{"compound": "amorphous SrTiO3", "system": "reaction Ti-O + NH3 → Ti-NH2 + H-O of one molecule with one Ti-O bond, at one 1.78 Å bond picked as typical, with the attacked Ti bonded to 4 O, and the leaving O to 1 Ti and 3 Sr at angles of 99°, 108° and 133° to the bond", "method": "PBE0-D3(BJ) on r2SCAN+rVV10 geometries", "remark": "a learned potential made the glass; the attacked bond doesn't fully break", "calculated gap of the cell at Γ (at the transition state) [eV]": 4.93, "calculated gap of the cell at Γ (in the product) [eV]": 5.01}
{"compound": "glassy MgSiO₃", "system": "reaction Si-O + HBr → Si-Br + H-O of one molecule with one Si-O bond, one reaction site chosen for a low transition state: 1.64 Å bond, attacked Si 4-fold coordinated by O, leaving O linked to 2 Si and 1 Mg, making angles of 124° and 130° with the bond", "method": "PBE0-D3(BJ) on r2SCAN+rVV10 geometries", "remark": "a learned potential made the glass", "calculated gap of the cell at Γ (before the molecule comes) [eV]": 6.43, "calculated gap of the cell at Γ (with the molecule beside it, before it reacts) [eV]": 6.25, "calculated gap of the cell at Γ (at the transition state) [eV]": 5.93, "calculated gap of the cell at Γ (in the product) [eV]": 6.30}